Simulation summary

Ag₂B₂Se₃S in C2, No. 5
functional: DFT (r2SCAN)
remark: signs depend on the cell's orientation
piezoelectric stress coefficient (e34): 0.33 C/m²
piezoelectric stress coefficient (e36): 0.30 C/m²

Mg₂TeSe in I-42d, No. 122
functional: r2SCAN+rVV10 and r2SCAN
remark: signs depend on the cell's orientation
piezoelectric stress coefficient (e14): -0.20 C/m²
piezoelectric stress coefficient (e36): -0.19 C/m²